chalcopyrite CuAlSe2 (space group I-42d) by r2SCAN => splitting of the top two valence bands 0.09 eV
Ca4RhIr (space group C2/c) by r2SCAN => unscreened plasma frequency 2.58 eV, rms electron group velocity at EF 4.12 ×10⁵ m/s, figure of merit ρ0λ 32.5 ×10⁻¹⁶ Ω m², minimum plasma frequency 2.14 eV, max. plasma freq. 3.02 eV, resistivity scaling figure of merit ρλ for the best axis 25.4 ×10⁻¹⁶ Ω m²
CdBrCl2 (space group P-1) by r2SCAN+rVV10 => conduction-band effective mass 1.40 m₀
Y3Mg3PdCuAl (space group P-6) by r2SCAN => real part of the relative permittivity at 633 nm -7.3, Im(ε) at 633 nm 21
La2Ir3Ga5 intermetallic (space group Ibam) by r2SCAN => electronic DOS at the Fermi energy 0.45 per eV per atom
RhCuZn4 (space group Cmcm) by r2SCAN => formation energy from the elements -0.24 eV/atom
LiCoUS3 (lithium cobalt uranium sulfide) (space group P2_1/m) by r2SCAN => conduction-band effective mass 13.00 m₀
Ca2Ir3InGa4 intermetallic (space group P-4m2) by r2SCAN => interband imaginary permittivity ε″ at 0.5 eV 71, interband imaginary permittivity ε″ at 0.75 eV 56, interband imaginary permittivity ε″ at 1 eV 46, interband imaginary permittivity ε″ at 1.25 eV 33, interband imaginary permittivity ε″ at 1.5 eV 27, interband imaginary permittivity ε″ at 2 eV 16
ZrTi2Rh3 intermetallic (space group P4/mmm) by r2SCAN => real part of the relative permittivity at 633 nm -1.2, Im(ε) at 633 nm 20
TlCu4Se3 (thallium copper selenide) (space group P4/mmm) by r2SCAN => electronic DOS at the Fermi energy 0.35 per eV per atom
yellow-phase RbSnI3 (space group Pnma) by r2SCAN+rVV10 => mean Bader atomic volume of rubidium 30.0 Å³, mean Bader atomic volume of tin 25.5 Å³, mean Bader atomic volume of iodine 50.3 Å³
LiCoBr3 (lithium cobalt bromide) (space group Ama2) by HSE06 => theoretical minimum direct energy gap 3.91 eV